monoclinic ZrO2 [P21/c], Cl on O's site next to F on O's site, charge -1, spin 1/2, on the O site with 3 Zr at a mean 2.09 Å and the O site with 3 Zr at a mean 2.09 Å, about C1 symmetry, nucleus: Zr with 5 O at 2.11 to 2.27 Å, 1 F at 2.35 Å and 1 Cl at 2.41 Å, 4.52 Å from the atom with the most spin / r2SCAN on HSE06 geometries (remark: not checked against measurements; this charge is never the stable one) / ⁹¹Zr quadrupole coupling constant C_Q: -39.6 MHz
hafnium zirconate [Pc, No. 7], V_Zr-W_Hf associate, polar orthorhombic phase, Hf and Zr in alternate (001) planes, charge -1, spin 1/2, about C1 symmetry, nucleus: Zr with 7 O at 2.04 to 2.31 Å, 3.22 Å from the atom with the most spin / r2SCAN on HSE06 geometries (remark: this charge is never the stable one; the sign means little, as η is near 1) / ⁹¹Zr quadrupole coupling constant C_Q: 15.9 MHz